Crystal & Space group & Case & Method & Result \\
\hline
As$_{4}$Ba$_{3}$S$_{15}$Sn$_{6}$ & R3m & - & r2SCAN+rVV10 & crystallographic density D$_{x}$ 4.29 g/cm^3; E$_{compound}$ − E$_{competing}$ phases 96 meV per atom; E$_{coh}$ 3.87 eV/atom \\
GeCN2 & R-3m & - & r2SCAN+D4 & magnetization M 0.0 Bohr magnetons per atom \\
Al$_{3}$B$_{6}$V$_{8}$ & Cmmm & - & r2SCAN meta-GGA & crystallographic density D$_{x}$ 5.04 g/cm^3; E$_{compound}$ − E$_{competing}$ phases 61 meV per atom; E$_{coh}$ 5.70 eV/atom; DOS(E$_{F}$) 0.45 per eV per atom \\
KTlCl2 & I4/mmm & - & HSE06 hybrid DFT & calculated direct gap E$_{g}$^dir 4.34 eV \\
CoCu$_{2}$O$_{4}$Rh & P$\bar{3}$m1 & - & r2SCAN meta-GGA & magnetization M 0.0 Bohr magnetons per atom \\
MgP$_{2}$Zn$_{2}$ & P$\bar{3}$m1 & - & r2SCAN meta-GGA & atomic volume 17 Å^3/atom \\
ISrTe$_{2}$ & Cmcm & - & r2SCAN+rVV10 & atomic volume 34 Å^3/atom \\
CrB-type RhTh & - & - & r2SCAN meta-GGA & crystallographic density D$_{x}$ 11.99 g/cm^3; E$_{compound}$ − E$_{competing}$ phases -131 meV per atom; E$_{coh}$ 6.69 eV/atom; DOS(E$_{F}$) 0.58 per eV per atom \\
AgKO & Ibam & - & HSE06 hybrid DFT & calculated direct gap E$_{g}$^dir 2.68 eV \\
Cl$_{4}$KTl & I4$_{1}$/a & - & r2SCAN+rVV10 & calculated direct gap E$_{g}$^dir 2.73 eV \\
BaClIO$_{5}$ & Cm & spin-paired calculation & r2SCAN meta-GGA & atomic volume 19 Å^3/atom \\
SbPO4 & P21/m & - & HSE06 hybrid DFT & calculated energy band gap 5.5 eV \\